| compound | symmetry | theory | result |
|---|---|---|---|
| VW3 | P4/mmm | HSE12 | C13 192.2 GPa; C33 542.8 GPa; C44 106.5 GPa; Poisson's ratio ν_H in the Hill approximation 0.314; polycrystalline longitudinal sound velocity 5.404 km s⁻¹; isotropic aggregate V_S 2.814 km s⁻¹ |
| VPtAl2 intermetallic | No. 123 | HSE06 | C13 134.4 GPa; C33 254.5 GPa; C44 105.3 GPa; Poisson's ratio ν_H in the Hill approximation 0.324; polycrystalline longitudinal sound velocity 5.617 km s⁻¹; isotropic aggregate V_S 2.868 km s⁻¹ |
| magnesium mercury zinc sulfide Mg3HgZn4S8 | No. 156 | PBEsol | C13 45.21 GPa; C33 117.7 GPa; C44 18.50 GPa; Poisson's ratio ν_H in the Hill approximation 0.346; polycrystalline longitudinal sound velocity 4.992 km s⁻¹; isotropic aggregate V_S 2.423 km s⁻¹ |
| VPd2Cu intermetallic | No. 123 | r²SCAN | C13 154.6 GPa; C33 250.7 GPa; C44 102.9 GPa; Poisson's ratio ν_H in the Hill approximation 0.329; polycrystalline longitudinal sound velocity 5.381 km s⁻¹; isotropic aggregate V_S 2.715 km s⁻¹ |
| rubidium potassium sulfide RbKS | No. 129 | PBEsol | C13 14.45 GPa; C33 36.94 GPa; C44 6.89 GPa; Poisson's ratio ν_H in the Hill approximation 0.305; polycrystalline longitudinal sound velocity 3.304 km s⁻¹; isotropic aggregate V_S 1.750 km s⁻¹ |
| Sc3Co2Ga intermetallic | No. 123 | HSE06 | C13 52.37 GPa; C33 160.1 GPa; C44 80.16 GPa; maximum spin magnetic moment on a single atom 1.649 μ_B; Poisson's ratio ν_H in the Hill approximation 0.182; polycrystalline longitudinal sound velocity 5.948 km s⁻¹ |
| ScRhPt2 intermetallic | No. 123 | PBEsol | C13 166.7 GPa; C33 336.1 GPa; C44 144.5 GPa; Poisson's ratio ν_H in the Hill approximation 0.279; polycrystalline longitudinal sound velocity 5.058 km s⁻¹; isotropic aggregate V_S 2.803 km s⁻¹ |
| Y2VCu3 intermetallic | No. 166 | PBEsol | C13 69.32 GPa; C33 153.3 GPa; C44 33.49 GPa; maximum spin magnetic moment on a single atom 2.093 μ_B; Poisson's ratio ν_H in the Hill approximation 0.351; polycrystalline longitudinal sound velocity 4.321 km s⁻¹ |